the product complex of the gas-phase ligand exchange Nb((CH3)3CN)(N(CH3)2)3 + SiH2I2 → Nb((CH3)3CN)(N(CH3)2)2I + SiH2IN(CH3)2 (spin singlet) was studied in ωB97X-D3(BJ), where its Nb–N distance (bond broken in the reaction) equals 2.34 Å, its Mayer bond order (MBO) of the Nb–N bond cleaved during the reaction equals 0.39, its Si–I distance (bond broken in the reaction) equals 5.13 Å, its Mayer bond order (MBO) of the Si–I bond cleaved during the reaction equals 0.00, its distance between the Nb and I atoms that become bonded in the reaction equals 2.73 Å and its Mayer bond order (MBO) of the Nb–I bond created during the reaction equals 0.99.

The ligand transfer F* + Al(CH3)3 → CH3* + AlF(CH3)2, which hands CH3 to a top La atom (originally bonded to 9 F; already with 2 CH3 in place of as many F) on LaF3 surface with (0001) orientation (simulation cell with a 1.33 nm² cross-section parallel to the surface) was studied in rev-vdW-DF2//r2SCAN+rVV10 (remark: r2SCAN+rVV10 missed its lab check on barriers; a higher saddle may lie on the way; the barrier may be largely the molecule's release from another site), where its E(TS) − E(adsorbed state) equals 1.68 eV, its ΔE_TS (relative to the separated reactants) equals 0.41 eV and its E_a,rev (from the adsorbed products) equals 0.47 eV.

gaseous Fe(CO)4 (name: tetracarbonyliron) was studied in G0W0@ωB97X-D3(BJ)//ωB97X-D3(BJ) (remark: not checked against measurements; a ground state's spin is unsure), where its E_B of occupied level 13 (numbered from the HOMO, degenerate levels grouped) equals 16.7 eV, its E_B of occupied level 14 (numbered from the HOMO, degenerate levels grouped) equals 18.9 eV, its E_B of occupied level 15 (numbered from the HOMO, degenerate levels grouped) equals 19.3 eV, its E_B of occupied level 16 (numbered from the HOMO, degenerate levels grouped) equals 19.5 eV and its E_B of occupied level 17 (numbered from the HOMO, degenerate levels grouped) equals 35.0 eV.

Within DFT-r2SCAN, an O atom (bonded to 1 In and 3 Zn; to 4 Zn without the defect; 3.75 Å from the defect) at interstitial H (charge +1; as a hydroxyl; nearest metals In at 2.5 Å, Zn at 2.5 Å, Zn at 2.6 Å, Zn at 2.8 Å and Zn at 2.8 Å) in amorphous In-Zn-O with In:Zn = 1:5 (remark: such values missed their lab check; a learned potential made the glass; includes a lasting rearrangement of the glass) is found to have a NQCC C_Q for ¹⁷O of -1.88 MHz and an asymmetry η_Q of the quadrupole coupling tensor of 0.69.

Within r2SCAN ΔSCF, a W dopant on an In site next to a Zn dopant on an In site in bixbyite In2O3 (Ia-3) (charge +2, on the In site with 6 O at 2.13 to 2.23 Å, atom: Zn with 4 O at 1.96 to 2.15 Å, part of the defect) (remark: such values missed their lab check, which had only other elements) is found to have a Zn 2p BE shift referenced to the zinc-on-indium defect with charge -1 of 1.34 eV, an initial-state term of ΔE_B(Zn 2p) (reference: Zn on the In site, defect charge -1) of 1.53 eV and a final-state screening term in ΔE_B(Zn 2p) relative to Zn_In(q = -1) of -0.19 eV.

Within r2SCAN on HSE06 geometries, Mg on Hf's site next to a vacancy of O in HfO2 (Pca21) (charge +1, spin 1/2, on the O site with 3 Hf at a mean 2.10 Å, about C1 symmetry, nucleus: O with 3 Hf at 2.09 to 2.12 Å, 2.62 Å from the atom with the most spin) (remark: this charge is never the stable one; the electron may be partly the host's own; in a test radical the isotropic part was over 25% off the all-electron value) is found to have an isotropic hyperfine parameter a for ¹⁷O of -7.00 MHz and a ¹⁷O anisotropic hfi parameter (A∥ − a)/2 of -6.85 MHz.

Within LC-ωPBE-D3(BJ)/SMD//B3LYP-D4, the aqueous oxidation of the Si-Sb bond of Si(OH)3-SbH2 (a cluster model of antimony-doped silicon) by peracetic acid (3 additional explicit water molecules, 1 M etchant, single-step oxidation) (remark: this method missed its lab check; the change with temperature is unreliable) is found to have a log10 of the Eyring rate constant per bond (s⁻¹) at 80 °C and 1 M etchant of -0.3.

An O atom (bonded to 1 In and 2 Ga; to 1 In and 3 Ga without the defect; 2.81 Å from the defect) at interstitial H (charge -1; as a hydroxyl; nearest metals In at 2.6 Å, Ga at 2.8 Å, In at 2.9 Å, Ga at 3.0 Å and In at 3.1 Å) in amorphous indium gallium zinc oxide with an atomic ratio of In:Ga:Zn = 2:3:1 was studied in DFT-r2SCAN (remark: not checked against measurements; a learned potential made the glass; metals trap two of the electrons, and in HSE06 such forms are almost never as stable as charge +1; includes a lasting rearrangement of the glass; without the cell's charged background, about 0.2 eV higher per unit of positive charge; with the core hole its sign may differ), where its initial-state O 1s core-level binding energy shift relative to the O average in the defect-free film equals -0.04 eV and its initial-state O 1s core-level binding energy shift relative to the same atom in the defect-free structure equals -0.62 eV.

Within PBEsol ΔSCF on r2SCAN+rVV10 geometries, a Si atom (in Cl5H5HfN3Si2; bonded to 3 Cl and Si) of the adsorbed product of the step Hf-N-H* + Si2Cl6 → Hf-N-Si(SiCl3)Cl2* + HCl (earlier: HfCl4 binds at N-H and loses Cl as HCl, then NH3 replaces the grafted group's Cl with NH2, releasing HCl (three times); SiCl3 = trichlorosilyl) on (0001) surface of β-Si3N4 with NH2 and NH coverages of 6.0 and 6.0 nm⁻² (surface concentration Γ = 0.67 nm⁻²) (remark: not checked against measurements; the product may have lower forms) is found to have a Si 2p3/2 binding energy shift relative to Si bonded to 3 Cl and Si in gas-phase Si2Cl6 of -3.24 eV.

Within DFT-PBEsol, the band of the Mo-H stretch of MoH bonded to two N and O (one mode per cell) at the reacting site after the step O-Mo(NMe2)3* → O-MoH(NMe2)2* + MeN=CH2 (earlier: Mo(NMe2)4 binds at O-H and loses NMe2 as HNMe2) on α-cristobalite SiO2(101) with 4.9 single silanols per nm² (1.6 nm² cell) (remark: not checked against measurements; the product may have lower forms) is found to have an infrared intensity I_⊥ (per cell, field perpendicular to the surface plane) of 31 km/mol.

the gas-phase dissociative electron attachment e⁻ + Co(CO)2(NO)(NMe3) → Co(CO)2(NMe3)⁻ + NO was studied in PBE0-D3(BJ)//ωB97X-D3(BJ) (remark: not checked against measurements; the double hybrid and the other functionals disagree), where its thermochemical onset at 0 K equals 1.68 eV.

the polar Pca2₁ phase of HfO2 with 3.12 cat.% La and H on 1.56% of anion sites (no applied stress, one SQS realization with cell contents Hf31LaO63H) was studied in DFT-r2SCAN (remark: not checked against measurements), where its lattice parameter a equals 5.259 Å, its lattice parameter b equals 5.047 Å and its c lattice parameter equals 5.078 Å.

diffusion of the pair of substitutional P and a vacancy on Ni sites in bulk CsCl-type NiAl was studied in DFT-r2SCAN (remark: not checked against measurements; a path might leave an antisite behind), where its migration barrier E_m equals 1.99 eV.

Within DFT-r2SCAN, a Ga atom (bonded to 5 O; 3.19 Å from the defect) at interstitial H (charge -1; as a hydroxyl; nearest metals Ga at 2.5 Å, Ga at 2.6 Å, In at 2.7 Å, In at 3.2 Å and Ga at 3.2 Å) in amorphous In-Ga oxide (In:Ga = 1:2) (remark: such values missed their lab check; a learned potential made the glass; metals trap two of the electrons, and in HSE06 such forms are almost never as stable as charge +1) is found to have a gallium-71 quadrupolar coupling C_Q of 14.4 MHz and an asymmetry η_Q of the quadrupole coupling tensor of 0.50.

an adatom of Pd on free-standing monolayer 1T-ZrSe2 was studied in DFT-HSE06 (remark: such sites, shapes and spins missed their lab check), where its Q_B(Pd) at q = +1 equals 0.17 e, its net magnetic moment from spin at q = 0 equals 0.0 μB, its nearest-neighbor Pd–Se distance in charge state 0 equals 2.45 Å, its height of palladium above the surface atomic plane of the 2D layer (charge state 0) equals 0.54 Å and its Q_B(Pd) at q = 0 equals -0.18 e.

Within DFT-r2SCAN, an O vacancy with 2 La occupying the place of 2 neighboring Hf in the interfacial region of amorphous HfO2 on amorphous SiO2 (d_int = 2.7 Å (in a-HfO2, from interface #1)) (remark: one site in one model; a metastable level in HSE06; the glass itself may hold the carrier; includes a wider rearrangement of the stack; involves a charge at which the stack's own anions bond to each other; the same calculation in HSE06 missed its lab check) is found to have an E_t − E_v (+2/+1), a-HfO2 of 0.66 eV.

An O atom (bonded to 1 Ga and 3 Zn; to 1 Ga and 2 Zn without the defect; 2.62 Å from the defect) at an O vacancy with one H 4.1 Å away (charge -1; as H on metal; the missing O was bonded to 2 Ga and 1 Zn; the metals nearest to the vacant site are In at 2.0 Å, In at 2.1 Å, In at 2.4 Å, Ga at 2.8 Å and Ga at 3.5 Å) in amorphous InGaZnO4 was studied in LAK on r2SCAN geometries (remark: such values missed their lab check; a learned potential made the glass; it may ionize in a larger cell; metals trap two of the electrons, and in HSE06 such forms are almost never as stable as charge +1; the sign means little, as η is near 1), where its NQCC C_Q for ¹⁷O equals -2.42 MHz.

Within LAK ΔSCF on r2SCAN geometries, an In atom (neighbours O at 2.11, 2.11, 2.14, 2.15 and 2.28 Å; nearest metal Zn at 3.05 Å; 2.43 Å from the defect) at an O vacancy (charge +2; the missing O was bonded to 2 In and 2 Zn; nearest metals In at 2.4 Å, In at 2.4 Å, Zn at 2.5 Å, Zn at 2.5 Å and Zn at 2.8 Å) in amorphous In-Zn-O with In:Zn = 1:2 (remark: not checked against measurements; a learned potential made the glass; includes a lasting rearrangement of the glass; without the cell's charged background, about 0.2 eV higher per unit of positive charge) is found to have an In 3d binding energy relative to the average for indium in the defect-free film of 0.37 eV.

Within r2SCAN-D4//ωB97X-D3(BJ), gaseous Sc(NHMe)3 (name: tris(methylamido)scandium) (remark: not checked against measurements; the ion is at best metastable) is found to have an AEA of 0.20 eV and an E(neutral) − E(anion) at the anion's equilibrium geometry of 0.48 eV.

Within HSE06 on r2SCAN geometries, an O atom (bonded to 2 In and 2 Zn; to 1 In and 2 Zn without the defect; 2.81 Å from the defect) at an O vacancy holding one H (charge +1; as H on metal; the missing O was bonded to 2 In and 2 Zn; nearest metals Zn at 1.5 Å, In at 2.2 Å, In at 2.3 Å, Zn at 2.3 Å and Zn at 3.4 Å) in amorphous In-Ga-Zn oxide (In:Ga:Zn = 3:1:1) (remark: such values missed their lab check; a learned potential made the glass) is found to have a NQCC C_Q for ¹⁷O of 3.83 MHz.

An Y dopant on a Zr site next to H at an interstitial site in baddeleyite (ZrO2) (charge -1, spin 1/2, about C1 symmetry, nucleus: Zr with 7 O at 2.03 to 2.29 Å, 3.32 Å from the atom with the most spin) was studied in DD-PBE0 on HSE06 geometries (remark: not checked against measurements; this charge is never the stable one), where its C_Q(⁹¹Zr) equals -21.9 MHz.

Within DFT-r2SCAN, S-doped 4H-SiC (P6₃mc, 1.3×10²¹ cm⁻³, 2.78% of Si sites substituted) (neutral charge state, periodic dopant images, hexagonal site coordinated by 4 C, cell held at the pristine r2SCAN lattice, point symmetry m (Cs), SOC neglected) (remark: not checked against measurements; another form is close in energy, and other methods may prefer it) is found to have a calculated average position of the impurity-derived gap band with respect to the valence band top of 1.18 eV, a calculated offset from the valence band maximum to the bottom of the in-gap dopant band of 0.92 eV, a calculated upper edge of the in-gap impurity band relative to the VBM of 1.36 eV, an occupied fraction of the impurity-derived gap states of 100 %, a weight of the in-gap impurity states on the S site of 24 % and a proportion of the impurity-induced gap states on the sulfur atom's nearest neighbours of 40 %.

substitutional Al on Si sites at the (111) twin boundary of MnP-type NiSi (areal solute density 1/1.14 nm⁻²) was studied in DFT-r2SCAN (remark: not checked against measurements; the cut leaves faces that lie above the crystal's plain ones), where its solute-induced change in the work of separation per solute atom in the Rice-Wang model, solute staying where cleavage leaves it (negative = embrittling) equals -0.06 eV, its work of separation with solute minus that without, per area (solute not moved to another surface site after cleavage) equals -0.01 J/m² and its segregation energy at the free surface without solute redistribution after cleavage, zero at a substitutional site in bulk NiSi (negative = segregates) equals 0.02 eV.

F-substituted cubic SrTiO3 (Pm-3m) ([F] = 2.1×10²¹ cm⁻³, 4.17% of O sites) (periodic charge-neutral doping, pristine r2SCAN lattice constants, SOC not included) was studied in LAK on r2SCAN geometries (remark: the same calculation in HSE06 missed its lab check; forms that distort the whole host were lower), where its calculated band-gap change ΔE_g for jellium electron doping of the pure host to the same carrier concentration equals 0.181 eV, its optical effective mass of the undoped host with the same number of electrons added in a jellium background equals 0.824 m_0 and its unscreened ħω_p (undoped host, same electron count, jellium background) equals 1.87 eV.